The reaction Si-H* + MgCp2 → Si-C5H5* + MgH(C5H5) (ligand's swap with surface hydrogen) on Si(100)-(2×1) with a monolayer of hydrogen (one H on every dimerized Si) (simulation box cross-sectional area: 1.18 nm2) was studied in HSE06-D3(BJ)//r²SCAN+rVV10 with a ωB97M-V cluster correction (remark: not checked against measurements), where its intrinsic activation energy (adsorbed state to transition state) equals 1.60 eV, its transition-state energy relative to the separated reactants equals 1.02 eV, its Ea,rev (from adsorbed products) equals 0.36 eV and its overall barrier for reaction and desorption, taken as the largest uphill energy difference from any earlier to any later state equals 1.63 eV. Within HSE06-D3(BJ)//r²SCAN+rVV10, the reaction CH4(g) → CH3* + H* (dissociative adsorption; CH3 goes to the In adatom and H to the N rest atom) at an adatom and the nearest rest atom (bare In and bare N) on clean InN(000-1) surface with indium adatoms in a (2×2) arrangement (slab model with a 1.30 nm² lateral cell) (remark: r2SCAN+rVV10 missed its lab check on barriers; a spin crossing wasn't calculated) is found to have a ΔE‡ (from the adsorbed state) of 0.53 eV, a transition-state energy relative to the separated reactants of 0.27 eV, an activation energy of the reverse reaction of 2.82 eV and an overall energy barrier (largest rise from any state to a later one) of 0.53 eV. The etch step (*N)SiF3 + H(g) → *N• + SiHF3(g) (H• breaking the last Si-N back bond, from the Si side; once the site has reacted with 2 HF) on F/NH-terminated β-Si3N4(0001) (6.0 F/nm², 6.0 NH/nm²) (simulation box with 1.50 nm² in-plane area) was studied in HSE06-D3(BJ)//r²SCAN+rVV10 (remark: this method missed its lab check on barriers; a lower path may exist; semilocal DFT tends to lower or remove radicals' barriers), where its barrier height ΔE‡ above the adsorbed pre-reaction complex equals 0.96 eV, its transition-state energy relative to the separated reactants equals 0.93 eV, its reverse barrier height measured from the adsorbed product state equals 0.42 eV and its overall reaction barrier, taken as the greatest climb from any state to a later one on the energy profile including desorption equals 0.96 eV. Within HSE06-D3(BJ)//r²SCAN+rVV10, the reaction O-H* + SiI4 → O-SiI3* + HI (first ligand exchange) on (-111) surface of monoclinic HfO2, hydroxylated with 2.3 terminal and 2.3 bridging OH per nm² (simulation box cross-sectional area: 1.31 nm2) (remark: r2SCAN+rVV10 missed its lab check on barriers; a higher saddle may lie on the way; the reference surface relaxed to a lower form; the saddle may be that of another motion; the surface rearranged as it relaxed) is found to have an E_act, referenced to an intermediate of 0.77 eV, a transition-state energy relative to the separated reactants of -1.69 eV, a reverse energy barrier starting from an intermediate of 1.26 eV and an overall barrier for reaction and desorption, taken as the largest uphill energy difference from any earlier to any later state of 1.35 eV. The etch step (*C)2(*CF)CF + F(g) → (*C)2CF2 + *CF• (F• breaking the C-C dimer bond) on diamond(100)(2×1) with each dimer atom capped by one F (periodic surface cell, 1.01 nm² in area) was studied in HSE06-D3(BJ)//r²SCAN+rVV10 with a CCSD(T) cluster correction (remark: this method missed its lab check on barriers; semilocal DFT tends to lower or remove radicals' barriers), where its barrier height measured from the adsorbed state equals 3.06 eV, its transition-state energy relative to the separated reactants equals 3.08 eV and its activation energy of the reverse reaction equals 1.45 eV. The etch step (*Ge)GeF3 → *GeF + GeF2(g) (GeF2 leaving; once the site has reacted with 2 HF) on Ge(110) surface with each topmost Ge atom bonded to one H atom (simulation box with 1.36 nm² in-plane area) was studied in RPBE//r²SCAN+rVV10 (remark: r2SCAN+rVV10 missed its lab check on barriers), where its activation energy equals 0.41 eV. Within rev-vdW-DF2//r²SCAN+rVV10, the ligand transfer F* + TiCl4 → Cl* + TiFCl3, which hands Cl to a top Al atom (originally bonded to 5 F; already with 1 Cl in place of as many F) on α-AlF3(01-12) (CN = 5 site) (periodic surface cell, 1.92 nm² in area) (remark: r2SCAN+rVV10 missed its lab check on barriers; no saddle was found; other bonds change too; the barrier may be largely the molecule's release from another site; the ligand ends on another atom) is found to have a barrier height measured from the adsorbed state of 1.39 eV. Within rev-vdW-DF2//r²SCAN+rVV10, the ligand transfer F* + SiCl(CH3)3 → Cl* + SiF(CH3)3, which hands Cl to a top Li atom (originally bonded to 5 F) on LiF(100) (periodic surface cell, 1.18 nm² in area) (remark: r2SCAN+rVV10 missed its lab check on barriers) is found to have a barrier height measured from the adsorbed state of 1.35 eV, a transition-state energy relative to the separated reactants of 1.07 eV and an Ea,rev (from the adsorbed products) of 0.56 eV.